Calculated properties

Crystal	Space group	Method	Cohesive energy by AFQMC [eV per atom]	Share of the cohesive energy that comes from correlation [%]
β-potassium silanide	-	AFQMC on cohesion (with the RPA's size correction)	2.72	29
Mg2Ge3O8	C2/m	AFQMC on cohesion (with the RPA's size correction)	5.10	39
gallium arsenate	C222_1	AFQMC on cohesion (with the RPA's size correction)	4.516	45
Mg2SrN2	P-3m1	AFQMC on cohesion (with the RPA's size correction)	3.77	48
AlSiCN	Pmc2_1	AFQMC on cohesion (with the RPA's size correction)	6.04	33
chalcopyrite copper aluminum disulfide	I-42d	AFQMC on cohesion (with the RPA's size correction)	4.34	39
BeZnGe2N4	I-4	AFQMC on cohesion (with the RPA's size correction)	4.577	46
AlZn2O2N	Cmc2_1	AFQMC on cohesion (with the RPA's size correction)	4.53	37
Cu2GeTeS2	Imm2	AFQMC on cohesion (with the RPA's size correction)	3.603	53
InMg2AgTe4	I-42m	AFQMC on cohesion (with the RPA's size correction)	2.967	40
Na2Ti2O5	C2/m	AFQMC on cohesion (with the RPA's size correction)	5.58	41
ZnCdK2F6	Fm-3m	AFQMC on cohesion (with the RPA's size correction)	3.698	29